First-principles data

intermetallic VRuCoNi [Pmmm] by AM05 → formation energy -0.17 eV/atom
strontium hafnium tin selenide (Sr$_{2}$HfSnSe$_{6}$) [P4mm] by r2SCAN → formation energy -1.27 eV/atom
Co$_{2}$NiGeSi$_{2}$ [P4/mmm] by MS0 (remark: doubtful: it includes the strain energy of another functional's geometry) → formation energy -0.21 eV/atom
A15 Mo$_{3}$Pt by HSE06 → formation energy -0.06 eV/atom
nickel gallium selenide (Ni$_{2}$Ga$_{2}$Se$_{5}$) [P-3m1] by BEEF-vdW → formation energy -0.38 eV/atom
intermetallic Ta$_{2}$In$_{3}$ [P4/m] by PBEsol → formation energy 0.23 eV/atom
manganese iron gallium germanide (Mn$_{4}$Fe$_{2}$GaGe) [Pmmm] by r2SCAN (remark: doubtful: it includes the strain energy of another functional's geometry) → formation energy -0.02 eV/atom
Pd2Al [P63/mmc] by RPA@PBEsol (remark: doubtful: it includes the strain energy of another functional's geometry) → formation energy -0.80 eV/atom
monoclinic Cd2Sn2TeSSe2 [Cm, #8] by r2SCAN+rVV10 (remark: doubtful: it includes the strain energy of another functional's geometry) → formation energy -0.44 eV/atom
MgAsF5 [Immm] by HSE06 → formation energy -2.59 eV/atom
CoPtCu6 [P-6m2] by r2SCAN+rVV10 → formation energy 0.04 eV/atom
tin lead silicide (Sn$_{5}$Pb$_{4}$Si) [Cm] by r2SCAN → formation energy 0.16 eV/atom